Computed values

Zn-doped InAlP₂ (P-4m2, 6.25% of Al sites substituted, 6.8×10²⁰ cm⁻³), ordered alloy, periodic array of neutral dopants, at the undoped r2SCAN lattice, site symmetry -42m
functional: r2SCAN
remark: not checked against measurements
mean Zn nearest-neighbour bond length: 2.392 Å
deviation of the zinc position from the ideal site: 0.00 Å
average first-nearest-neighbor (1NN) distance at the host site prior to substitution: 2.389 Å

SiGe (F-43m) with Zn on 1.56% of the Si sites (3.7×10²⁰ cm⁻³), ordered alloy, periodic array of neutral dopants, at the undoped r2SCAN lattice, site symmetry -43m
functional: r2SCAN
remark: not checked against measurements
mean Zn nearest-neighbour bond length: 2.398 Å
deviation of the zinc position from the ideal site: 0.00 Å
average first-nearest-neighbor (1NN) distance at the host site prior to substitution: 2.402 Å